Calculated properties

According to r²SCAN with HSE06 band edges, interstitial zirconium (Zr_i) in Zr2N2Se (space group P63/mmc, no. 194) (remark: further charges may be stable) has an emission width at 300 K (electron capture at charge +4) of 0.33 eV.

According to r²SCAN with HSE06 band edges, Zr on Y's site in Sr2YAg5S6 (space group C2/m) (remark: further charges may be stable) has an emission width at 300 K (hole capture at charge 0) of 0.35 eV.